Computed values

We ran r2SCAN-D4//ωB97X-D3(BJ) on the splitting of a free BCl2I molecule into neutral BClI and Cl fragments (remark: not checked against measurements) and found that its BDE at 0 K is 4.86 eV.

When an ordered monolayer of the carboxylic acid C3H6O2 (R-COOH → RCOO* + H*, R = ethyl, H* on a surface anion) on clean (001) surface of monoclinic WO3 (1.84 molecules per nm², 1 per cell) is calculated with r2SCAN+rVV10 on rev-vdW-DF2 geometries (remark: not checked against measurements; protons moved, so the layer isn't quite the equation's product), the energy of reaction per attached molecule starting from the unfunctionalised substrate and the gas (negative if downhill) is -1.48 eV.

When a free-standing 0.69 nm thick (110) film of PtAl (space group P213) (12 atomic layers, both faces Al-terminated and cut 0.65 Å above the next Al/Pt layer, 300 K, current along [1-10]) is calculated with PBEsol on rescaled r2SCAN geometries (remark: not checked against measurements), the ballistic conductance normalised to width is 4.98 G₀/nm, the Sharvin conductance per unit area is 0.560 ×10¹⁵ S/m², the Sharvin conductance per unit area relative to the bulk value is 2.77 and the bulk-normalized conductivity (CRTA, same τ as bulk) is 1.96.

When a Zn atom (bonded to 4 O; 2.20 Å from the defect) at an O vacancy holding one H (charge +1; as H on metal; the missing O was bonded to 2 In and 2 Zn; nearest metals Zn at 2.0 Å, In at 2.2 Å, Zn at 2.2 Å, In at 2.3 Å and Ga at 3.7 Å) in amorphous In-Ga-Zn oxide (In:Ga:Zn = 5:1:6) is calculated with LAK on r2SCAN geometries (remark: such values missed their lab check; a learned potential made the glass), the zinc-67 quadrupolar coupling C_Q is 22.7 MHz.

When H2S on chlorinated monoclinic HfO2(-111) with 2.3 singly coordinated (terminal) and 6.9 bridging Cl per nm² (coverage 0.76 per nm², intact) is calculated with r2SCAN+rVV10, the shortest nonbonded H···Cl distance between adsorbate H and surface Cl is 2.64 Å and the largest S-H bond length change upon adsorption is 0.005 Å.

When the reaction Cl* + H* → HCl(g) (recombinative desorption) with one atom from each of two neighbouring top atoms that aren't dimerised (GeH-Cl and GeH-H) on otherwise H-covered Ge(001)-2×1, strained by −3.0% in its plane (2.41 nm² cell) is calculated with r2SCAN+rVV10 (remark: this method missed its lab check on barriers; a lower path may exist), the ΔE‡ is 1.90 eV and the reverse reaction barrier relative to the adsorbed product state is 1.54 eV.

When the (110) facet of LiF (space group Fm-3m, No. 225) (15.5 Å slab, with a stepped cut in a cell of 3.99 × 5.64 Å) is calculated with DFT-r2SCAN (remark: may be a surface state), the ionization energy from the highest occupied level is 8.07 eV.

We ran r2SCAN+rVV10 on polar orthorhombic (Pca21) ZrO2 with Si on 6.25% of the cation sites (clamped to the polar phase's (001) plane at -2% biaxial strain, in its own lowest orientation, one quasi-random Zr30Si2O64 cell) (remark: not checked against measurements) and found that its min(a_pc, b_pc, c_pc) is 4.948 Å, its intermediate pseudocubic lattice parameter is 5.118 Å and its largest of the three pseudocubic cell lengths is 5.200 Å.

We ran HSE06 on r2SCAN geometries on an O atom (bonded to 3 In at 2.01 to 2.13 Å) in amorphous oxide with a metal composition of In:Ga:Zn = 2:2:1 (defect-free, quenched sample 1) (remark: such values missed their lab check; a learned potential made the glass) and found that its ¹⁷O QCC (C_Q) is 4.78 MHz.

We ran ωB97X-D3(BJ) on gaseous GeBr2⁺ (doublet, cation of: dibromogermylene) and found that its energy of zero-point vibrations is 0.048 eV.

We ran LAK on r2SCAN geometries on a Zn atom (bonded to 3 O; to 4 O without the defect; 2.56 Å from the defect) at an O vacancy (charge 0; the missing O was bonded to 2 In and 2 Zn; nearest metals In at 1.7 Å, Zn at 2.2 Å, In at 2.4 Å, Zn at 2.6 Å and Zn at 3.3 Å) in amorphous In-Zn mixed oxide with a molar In-to-Zn ratio of 2:1 (remark: such values missed their lab check; a learned potential made the glass) and found that its zinc-67 quadrupolar coupling C_Q is 54.8 MHz.

When a C atom (in C4H10AlO; bonded to H, O and 2 C) of the adsorbed product of the step O-H* + AlMe2(OiPr) → O-AlMe(OiPr)* + CH4 on hydroxylated alpha-phase Al2O3 (0001) with 15.3 × 10¹⁴ bridging OH groups per cm² (coverage 0.73 per nm²) is calculated with HSE06 ΔSCF on r2SCAN+rVV10 geometries (remark: not checked against measurements; the product may have lower forms), the C 1s XPS chemical shift vs. C bonded to H, O and 2 C in gaseous dimethylaluminium isopropoxide is -1.46 eV.

We ran ωB97M-V//ωB97X-D3(BJ) on the gas-phase reaction NbOCl2⁻ → NbOCl⁻ + Cl (remark: not checked against measurements; a ground state's spin is unsure) and found that its energy of dissociation at 0 K is 5.35 eV.

We ran LAK on r2SCAN geometries on an O atom (bonded to 1 In and 2 Ga; 2.68 Å from the defect) at an O vacancy (charge 0; the missing O was bonded to 1 In, 2 Ga and 1 Zn; nearest metals Ga at 1.5 Å, Zn at 1.7 Å, Ga at 2.4 Å, In at 2.5 Å and In at 3.5 Å) in a-InGaZnO4 (cooling rate 270 K/ps) (remark: such values missed their lab check; a learned potential made the glass) and found that its ¹⁷O QCC (C_Q) is -5.13 MHz.

We ran r2SCAN+rVV10 on the etch step (*Si)Si(OH)3 + OH(g) → *Si• + Si(OH)4(g) (OH• breaking the last Si-Si back bond; once the site has reacted with 2 H2O) on Si(111) terminated with one H per outermost Si atom (1.15 nm² cell) and found that its ΔZPE of reaction (separated reactants → separated products) is 0.12 eV.

When wurtzite Al0.67Sc0.33N with B on 12.5% of the cation sites (stress-free, one quasi-random Al26Sc16B6N48 cell, uniform polarization reversal through the layered hexagonal structure) is calculated with DFT-r2SCAN (remark: not checked against measurements), the polarization switching barrier is 173.6 meV per formula unit and the reaction energy of polarization switching, E_final − E_initial, without dopant rearrangement is 58.4 meV per formula unit.

We ran LC-ωPBE-D3(BJ)/SMD//B3LYP-D4 on hydrolytic Si–O bond scission in water for the SiH2(OSiH3)–OSiH3 cluster model of hydrogen silsesquioxane (HSQ) (3 further explicit waters, in pure water, associative path) (remark: this method missed its lab check; the change with temperature is unreliable) and found that its decadic logarithm of the Eyring–Polanyi rate per bond in s⁻¹ at 80 °C in neat water is 0.7 and its decadic logarithm of the Eyring–Polanyi rate per bond in s⁻¹ at 160 °C in neat water is 1.3.

We ran r2SCAN+rVV10 with PBEsol's Born charges and ε∞ on oxygen-deficient Sc-doped rutile TiO2 (2 Ti-site Sc and 1 O vacancy in 8 f.u.) (lowest arrangement found, (101) film clamped to the lattice of IrO2, space group P1, the ideal rutile cell's axes, single domain at 0 K and fixed strain) (remark: this method missed its lab check; undoped rutile TiO2 comes out much too soft) and found that its average total (electronic + ionic) dielectric constant is 36.9, its zero-frequency dielectric constant for E ⊥ film plane is 42.0, its static k-value in the a direction is 36.6, its static dielectric constant along b is 34.1 and its static ε_r along c is 39.9.

We ran r2SCAN-D4//ωB97X-D3(BJ) on the gas-phase dissociative ionization e⁻ + Si(CH2Ph)(OMe)3 → Si(OMe)3⁺ + CH2Ph + 2 e⁻ (remark: not checked against measurements) and found that its 0 K thermochemical limit for the reaction is 9.46 eV.

When the gas-phase reaction As(OEt)3 + HF → AsF(OEt)2 + EtOH is calculated with ωB97M-V//PBE0-D3(BJ) (remark: not checked against measurements; the barrier from the reactants' complex may be much higher), the Δ‡H (one step, 298 K, from separated reactants) is 42.5 kJ/mol, the apparent Gibbs free energy barrier of the single step at 298 K and 1 bar, relative to infinitely separated reactants is 90 kJ/mol, the apparent Gibbs free energy barrier of the single step at 500 K and 1 bar, relative to infinitely separated reactants is 122 kJ/mol and the apparent Gibbs free energy barrier of the single step at 700 K and 1 bar, relative to infinitely separated reactants is 154 kJ/mol.

When a phosphorus-for-nitrogen substitution in wurtzite AlN (space group P6_3mc, No. 186) (charge +1, 1 unpaired electron, no free-carrier scattering, 1e20 defects/cm³) is calculated with PBEsol (partly with r2SCAN force constants) + T-matrix and Boltzmann transport (remark: the same calculation in r2SCAN missed its lab check on dopants that give free carriers; the defect's scattering is probably a little low; leaves out scattering by the defect's spin or reorientation; sensitive to a small gap between the defect's levels), the average phonon-defect scattering rate at 2 THz is 9.6 ns⁻¹, the average phonon-defect scattering rate at 3 THz is 110 ns⁻¹, the average phonon-defect scattering rate at 4 THz is 260 ns⁻¹, the average phonon-defect scattering rate at 6 THz is 180 ns⁻¹, the average phonon-defect scattering rate at 8 THz is 160 ns⁻¹ and the average phonon-defect scattering rate at 12 THz is 130 ns⁻¹.

We ran r2SCAN-D4//ωB97X-D3(BJ) on the gas-phase dissociative ionization e⁻ + PhSH → Ph⁺ + SH + 2 e⁻ (parent molecule: benzenethiol) (remark: not checked against measurements) and found that its 0 K thermochemical limit for the reaction is 11.77 eV.

We ran ωB97M-V//ωB97X-D3(BJ) on gaseous WF (name: tungsten monofluoride) and found that its 2S+1 (ground state) is 6.

When the reaction ZrCl4(g) + SiH4(g) → Zr(SiH3)Cl3(g) + HCl(g) is calculated with r2SCAN-D4//ωB97X-D3(BJ) (remark: not checked against measurements; the saddle lies below the separated products), the enthalpy of the singlet transition state relative to the separated reactants at 298 K is 183.3 kJ/mol.

We ran r2SCAN + spin-orbit coupling on Mo3Pt2N (space group P4132) (r2SCAN structure) and found that its average Fermi velocity is 1.95 ×10⁵ m/s.

When solid Mo(C10H16Si)(CO)3 (C10H16Si has SMILES Cc1ccc([Si](C)(C)C)cc1) (molecular crystal, space group P21/c, 4 formula units per primitive cell, hypothetical packing copied from the Cr analogue) is calculated with rev-vdW-DF2, the ρ is 1.597 g/cm³ and the lattice parameter along the unique axis is 17.717 Å.

We ran r2SCAN+rVV10//rev-vdW-DF2 on the reaction CH4* → CH3* + H* on Al/Ni-terminated NiAl(110) precovered with 12.8 Al per nm² (0.94 nm² cell) (remark: the same calculation in rev-vdW-DF2 missed its lab check on clean surfaces' barriers; the surface itself rearranges) and found that its reverse E_a relative to isolated adsorbed products is 1.40 eV.

When the reaction O-H* + Ru(dmpd)2 → O-Ru(dmpd)* + Hdmpd (Ru(dmpd)2 = bis(2,4-dimethylpentadienyl)ruthenium) on amorphous TiO2 with 4.1 OH per nm² (1.46 nm² cell, gas at 10 Pa) is calculated with transition-state theory on r2SCAN+rVV10 (remark: not checked against measurements; one patch of a glass that a learned potential made), the Arrhenius activation energy for desorption of the gaseous product at 250 °C is 1.89 eV, the log10 A (s⁻¹) for desorption of the gaseous product at 250 °C is 21.1 and the decadic logarithm of the rate constant for release of the gaseous product from the surface in s⁻¹ at 250 °C is 2.9.

When the reaction Cu(cyclo[CCHCHCHCH])(P(CH3)3)* → Cu(P(CH3)3)* + cyclo[CCHCHCHCH]* on Cu(111) is calculated with harmonic transition-state theory on RPBE//rev-vdW-DF2, the log10 of the forward rate coefficient in s⁻¹ at 200 °C is 6.6, the log10 of the forward rate coefficient in s⁻¹ at 300 °C is 7.9, the log10 of the forward rate coefficient in s⁻¹ at 400 °C is 8.8 and the log10 of the backward rate constant in site⁻¹ s⁻¹ at 300 °C and unit coverages is 13.1.

We ran r2SCAN on HSE06 geometries on Se on O's site in alpha-quartz SiO2 (space group P3221) (charge -1, spin 1/2, about C1 symmetry, nucleus: O with 2 Si at 1.58 to 1.67 Å, 1.67 Å from the atom with the most spin) (remark: this charge is never the stable one; in a test radical the isotropic part was over 25% off the all-electron value) and found that its isotropic ¹⁷O hyperfine constant A_iso is -24.1 MHz and its anisotropic part b of the ¹⁷O hyperfine interaction (A∥ = a_iso + 2b) is -1.60 MHz.

When the removal of one surface atom as AlF3(g) on initially bare Al(110), after adsorbing 6.7 F per nm² (0.90 nm² cell) is calculated with RPBE//r2SCAN+rVV10 (remark: not checked against measurements; a rebuilt layer, which a real surface needn't reach; an upper bound), the minimum removal energy over the sites sampled, any ligands coming from the surface is 1.40 eV.

We ran r2SCAN+rVV10 on one H2O molecule in methylated silica glass (SiCOH) with three Si atoms per methyl group (simulation cell Si30C10O55H30) (at one cell's lowest site, centred 2.47 Å from the nearest atom of the undisturbed glass, closest contact H to O 1.90 Å, at rest) (remark: the glass is a bond-switching model) and found that its 7th highest harmonic normal-mode frequency of the gas species with the glass network fixed is 170 cm^-1, its 8th highest harmonic normal-mode frequency of the gas species with the glass network fixed is 140 cm^-1 and its 9th highest harmonic normal-mode frequency of the gas species with the glass network fixed is 90 cm^-1.